Simulation summary

Within r2SCAN, Ba<sub>2</sub>Pt<sub>4</sub>In<sub>3</sub>Sn (P-4m2) is found to have a density of 10.3 g/cm³.

Within r2SCAN, AgCd3Hf3F20 (P63/m) is found to have a density of 5.61 g/cm³.

Ag<sub>2</sub>VF<sub>7</sub> (C2/c) was studied in r2SCAN, where its density equals 4.76 g/cm³.

NiSn<sub>2</sub>Te<sub>2</sub>F<sub>2</sub> (P-4m2) was studied in r2SCAN, where its density equals 6.61 g/cm³.

monoclinic PrMn<sub>7</sub>O<sub>12</sub> was studied in r²SCAN+U, where its density equals 5.70 g/cm³.

AgBi<sub>2</sub>F<sub>8</sub> (C2/m) was studied in r2SCAN, where its density equals 7.62 g/cm³.

La<sub>2</sub>Rh<sub>7</sub> (P6<sub>3</sub>/mmc) was studied in r2SCAN, where its density equals 10.3 g/cm³.

Sr<sub>4</sub>CaRu<sub>3</sub>O<sub>12</sub> (Im-3m) was studied in r2SCAN, where its density equals 5.66 g/cm³.